First-principles data

With PET-OMAD-S (machine-learned potential), we obtain for Cu2O3 (Fdd2) a cell volume per atom of 9.7 Å³ per atom. Calculations on Al3P2Sb (P3m1) with PBEsol yield a minimum optical phonon frequency ω_min at the Γ point (imaginary modes negative) of 58.02 cm^-1, a directionally averaged lattice thermal conductivity κL at 300 K of 26.44 W/mK, a lattice thermal conductivity perpendicular to the c axis at 300 K of 32.09 W/mK, a lattice thermal conductivity in the c direction at 300 K of 15.14 W/mK and a directionally averaged lattice thermal conductivity at 300 K without isotope scattering of 26.72 W/mK.